DFT results

Compound & System & Theory & Remark & Free-energy difference at 25 °C (first intermediate, with the bond intact and a non-water entering group attached to the metal, minus separated reactants) [kJ/mol] \\
\hline
breaking of the Y-O bond in a cluster model of Y$_{2}$O$_{3}$, YCl$_{2}$(H$_{2}$O)-OY(OH)$_{2}$(H$_{2}$O), by aqueous H$_{2}$O$_{2}$ along a pathway that preserves the latter's O-O bond & 3 extra explicit H2O, [etchant] = 1 M, incoming ligand coordinates to the metal first & PBE0-D3(BJ)/SMD//B3LYP-D4 & this method missed its lab check; a structure keeps a stray imaginary mode; includes the metal's uptake of water; the metal may hold too few waters; forms with a further bridge, which can be much lower, were left out & -90.8 \\